Simulation summary

Formula	Space group	System	Functional	Remark	Result
C3Hf2N4Zr5	Cm	neutral Zr-site vacancy (site 3 of 5), pure-element reservoirs, 42-atom supercell	r²SCAN	-	defect formation enthalpy ΔHf 3.32 eV
Al6NiTi	C2	-	SevenNet-l3i5 (machine-learned potential)	doubtful: it relaxed to a cell whose proportions differ from the given one's by over 8%	cell volume per atom 15.2 Å³ per atom
MgO	Ibam	Cl substituting for O (site 2 of 3), 1 in 24	r²SCAN	-	lattice parameter a 6.220 angstrom; lattice parameter b 21.49 angstrom; length of lattice vector c 4.223 angstrom; mean dopant–neighbour distance over the 5 closest atoms 2.357 angstrom; lattice volume change on a per-atom basis 4.113 %
L12 Ni3Pt	Pm-3m	Pd dopant on a Ni site, 1 out of 24	r²SCAN+rVV10	-	DOS near EF (about ±0.4 eV) 1.129 states/eV per atom; spin polarization near the Fermi level -71.45 %; total spin magnetic moment of the cell 23.03 μB; maximum atom-resolved spin moment 0.927 μB
ordered Mg0.5Cd0.5Te	P1	Ga dopant on a Cd site (site 1 of 2), 1 out of 8	MACE-MPA-0 (machine-learned potential)	-	substitutional energy 0.82 eV
AlGa2In3N6	R3	-	r²SCAN	-	formation energy -0.44 eV per atom
Cu2HfPd5	C2/m	neutral Cu-site vacancy, pure-element reservoirs, 32-atom supercell	r²SCAN	-	defect formation enthalpy ΔHf 1.01 eV
CuMg2Sc2	I4/mmm	(110) surface plane, 4.6 Å thick film	r²SCAN	-	average nearest-neighbour interatomic distance 2.731 angstrom; vertical distance between the film's topmost and bottommost nuclei 2.219 angstrom; smallest interatomic separation 2.578 angstrom
zinc(II) oxide (ZnO)	-	Co dopant on a Zn site, 1 out of 24	r²SCAN	-	total spin magnetic moment of the cell 3 μB; maximum atom-resolved spin moment 2.510 μB
AgF2Na	C2/m	-	HSE	-	smallest interatomic separation 2.049 angstrom
Ga2SSe2	Cm	-	PET-OMat-S+D3(BJ) (machine-learned potential)	-	bulk modulus K 36 GPa
KHClI	Pm	neutral Cl vacancy, 32-atom cell	HSE	-	calculated largest Eg near the Fermi energy 3.123 eV; calculated E_gap (HOMO-LUMO) 3.123 eV; total spin magnetic moment of the cell 1 μB; maximum atom-resolved spin moment 0.677 μB
Nb8Ta3	C2/m	(001) surface plane, 6.2 Å thick film	PET-OMat-S (machine-learned potential)	-	γ_surf 2.41 J/m2
Cu2HgS2Se2Sn	Fmm2	-	PET-OMat-S (machine-learned potential)	-	formation energy -0.28 eV per atom
AuBa8N2	C2/m	Sr dopant on a Ba site (6-fold site), Sr doping level: 12.5%	HSE	-	DOS near EF (about ±0.4 eV) 0.685 states/eV per atom
tetragonal YNbO4	I41/a	(001) surface, 10.9 Å film	HSE	-	E_vac − E_VBM 8.33 eV
B8Ga8P11Sb4Te	P1	-	r²SCAN	-	lattice parameter a 7.447 angstrom; lattice parameter b 8.300 angstrom; length of lattice vector c 9.651 angstrom
Bi3Sb3Se2Te7	Cm	S dopant on a Se site (next to 1 Bi and 2 Sb), 1 out of 6	rVV10	-	substitutional energy -0.07 eV
Cs2RbMnO4	Imm2	(100) surface, 6.3 Å film	r²SCAN	-	maximum atom-resolved spin moment 1.540 μB
SiSn	P4322	(001) surface, 11.9 Å film, hydrogen-capped	MS1	-	EA 3.69 eV
GaKSe2	C2/c	(001) surface plane, 5.4 Å thick film	GGA-PBEsol	-	calculated lowest direct band-gap energy E_dir 2.525 eV
AgMg2Y	-	slab cut parallel to the (110) plane, ≈7-Å-thick layer	optPBE-vdW	-	work function φ 3.73 eV
V2MoAu	P4/mmm	Zn substituting for Au, 1 in 8	vdW-DF3-opt2	-	DOS near EF (about ±0.4 eV) 1.078 states/eV per atom
Al2In4NP5	Pm	Ge dopant on an Al site (site 2 of 2), 1 out of 4	DFT-LDA	doubtful: it includes the strain energy of another functional's geometry	substitutional energy 1.53 eV